crystal  symmetry  system  theory  result
Zn5Cu6Ge  P2/m  (001) face, 12.7 Å thick  DFT (PBEsol)  surface energy 1.25 J m-2
BaGe2  Cmmm  -  SOGGA  DOS within ~0.4 eV of EF 0.484 states/eV per atom